Q: What does the Bethe-Salpeter equation (on r2SCAN's bands) give for thorianite (thorium dioxide)?
A: The total oscillator strength of the first bright exciton is 1.34 per nm³, the height of the lowest singlet exciton above the lowest triplet is 234.9 meV, the binding energy of the lowest singlet exciton by the Bethe-Salpeter equation is 0.630 eV and the height of the first bright exciton above the lowest singlet is 183 meV.

Q: What does the Bethe-Salpeter equation (on r2SCAN's bands) give for AgC5N6H3 in P21/c?
A: The total oscillator strength of the first bright exciton is 0.17 per nm³, the height of the lowest singlet exciton above the lowest triplet is 352.7 meV, the best-polarised oscillator strength of the first bright exciton is 0.5 per nm³, the binding energy of the lowest singlet exciton by the Bethe-Salpeter equation is 1.124 eV, the height of the first bright exciton above the lowest singlet is 50 meV and the separation of the lowest singlet from the first that isn't dark is 0.000 meV.

Task: estimate the the Bethe-Salpeter equation (on r2SCAN's bands) result for Ca4NF5 in Immm.
Answer: total oscillator strength of the first bright exciton 0.62 per nm³, height of the lowest singlet exciton above the lowest triplet 50.2 meV, best-polarised oscillator strength of the first bright exciton 1.9 per nm³, binding energy of the lowest singlet exciton by the Bethe-Salpeter equation 0.868 eV, height of the first bright exciton above the lowest singlet 19 meV and separation of the lowest singlet from the first that isn't dark 19 meV

Q: What does the Bethe-Salpeter equation (on r2SCAN's bands) give for TlGeF$_{3}$ in Cm, #8?
A: The total oscillator strength of the first bright exciton is 0.52 per nm³, the height of the lowest singlet exciton above the lowest triplet is 604.1 meV, the binding energy of the lowest singlet exciton by the Bethe-Salpeter equation is 0.828 eV and the height of the first bright exciton above the lowest singlet is 0.000 meV.

Q: What does the Bethe-Salpeter equation (on r2SCAN's bands) give for LN-type zinc metatitanate?
A: The total oscillator strength of the first bright exciton is 1.32 per nm³, the height of the lowest singlet exciton above the lowest triplet is 99.6 meV, the binding energy of the lowest singlet exciton by the Bethe-Salpeter equation is 0.596 eV and the height of the first bright exciton above the lowest singlet is 101 meV.

Task: estimate the the Bethe-Salpeter equation (on r2SCAN's bands) result for AgNO$_{3}$ (silver nitrate) in R3m, #160.
Answer: total oscillator strength of the first bright exciton 0.14 per nm³, height of the lowest singlet exciton above the lowest triplet 326.0 meV, binding energy of the lowest singlet exciton by the Bethe-Salpeter equation 2.042 eV and height of the first bright exciton above the lowest singlet 968 meV

Q: What does the Bethe-Salpeter equation (on r2SCAN's bands) give for cotunnite-type lead bromide?
A: The total oscillator strength of the first bright exciton is 2.30 per nm³, the height of the lowest singlet exciton above the lowest triplet is 90.3 meV, the binding energy of the lowest singlet exciton by the Bethe-Salpeter equation is 0.286 eV and the height of the first bright exciton above the lowest singlet is 0.000 meV.

Task: estimate the the Bethe-Salpeter equation (on r2SCAN's bands) result for GaAlP2S8 in P222.
Answer: total oscillator strength of the first bright exciton 0.15 per nm³, height of the lowest singlet exciton above the lowest triplet 297.4 meV, best-polarised oscillator strength of the first bright exciton 0.4 per nm³, binding energy of the lowest singlet exciton by the Bethe-Salpeter equation 1.211 eV and height of the first bright exciton above the lowest singlet 1011 meV